DFT results

HSE06//r2SCAN+rVV10 predicts that the removal of one surface atom as GeCl4(g) on initially bare rutile GeO2(110), after adsorbing 3.7 HCl per nm² (1.07 nm² cell) (remark: not checked against measurements; an upper bound; sensitive to the slab's thickness) has a removal energy at the easiest site found, with any ligands taken from the surface of 3.59 eV.

DD-r2SCAN predicts that Al on Si's site next to Si on N's site in beta-Si3N4 (P63/m) (on the N site with 3 Si neighbours at a mean 1.74 Å, net spin 1 μB at charge -1 and 0 μB at charge -2) (remark: one charge is never the lowest (negative U); the pair isn't bound at some charges; such values missed their lab check) has a FWHM at 0 K of the luminescence from electron capture by a centre of charge -1 of 0.54 eV and a 0 K emission peak width (FWHM) for capture of a VBM hole by the -2 charge state of 0.55 eV.

DFT (PBEsol) predicts that the band of the rock of CH2 bonded to C and three Mo (one mode per cell) at the reacting site before the step Et* → CH2=CH2* + H* (earlier: Et is adsorbed alone) on bare Mo(110) (1.1 nm² cell) (remark: such values missed their lab check in r2SCAN+rVV10) has an ω_harm of 654 1/cm.

HSE06 on r2SCAN geometries gives an O atom (bonded to 1 In, 1 Ga and 2 Zn; 3.65 Å from the defect) at interstitial H (charge +1; as a hydroxyl; nearest metals Zn at 2.4 Å, In at 2.5 Å, In at 2.6 Å, In at 2.7 Å and In at 3.0 Å) in amorphous In-Ga-Zn-O (In:Ga:Zn = 5:1:6) (remark: such values missed their lab check; a learned potential made the glass; the structure isn't a minimum in HSE06) a ¹⁷O quadrupole coupling C_Q (eQV_zz/h) of -1.83 MHz.

r2SCAN+rVV10 gives the reaction H2S(g) → S(surface) + H2(g) on initially unpassivated rhodium (100) surface with sulfur adsorbed to an areal density of 3.5 atoms/nm² (1.15 nm² cell) (remark: this method missed its lab check; its electronic state is in doubt) an integral reaction energy at this coverage, averaged from zero coverage of -3.14 eV.

ωB97M-V//r2SCAN+rVV10 gives a neutral As atom on Sb's site in InSb(110) surface without adsorbates (1.80 nm² cell) (remark: r2SCAN+rVV10 missed its lab check) a segregation energy from the sixth atomic layer to the top atomic layer, negative if favourable of 0.06 eV, a segregation energy, 6th atomic layer → 2nd atomic layer (negative = favourable) of -0.05 eV, a segregation energy from the 6th to the 3rd atomic layer, negative if favorable of 0.04 eV and an E_seg, 6th → 4th layer (negative if favorable) of 0.00 eV.

ωB97X-D3(BJ) gives gaseous ScCl3(thf) (name: trichloro(tetrahydrofuran)scandium) a ZPVE of 3.374 eV.

transition-state theory on HSE06-D3(BJ)//r2SCAN+rVV10 gives the reaction Si2Cl6(g) → Si2Cl5* + Cl* (dissociative adsorption) at the two atoms of one dimer (bare Si and bare Si) on Si(001) 2x1 (rest of the surface covered with Cl) (2.36 nm² cell) (remark: r2SCAN+rVV10 missed its lab check on barriers) a log10 reaction rate (s⁻¹ per free site, from the gas, 1 Torr, 400 °C) of 2.0, a log10 reaction rate (s⁻¹ per free site, from the gas, 1 Torr, 600 °C) of 1.6, a log10 reaction rate (s⁻¹ per free site, from the gas, 1 Torr, 800 °C) of 1.4, a log10 reaction rate (s⁻¹ per free site, from the gas, 1 Torr, 1000 °C) of 1.3, a base-10 logarithm of the forward reaction rate constant (s⁻¹) from the adsorbed complex at 400 °C of 8.5 and a base-10 logarithm of the forward reaction rate constant (s⁻¹) from the adsorbed complex at 600 °C of 9.3.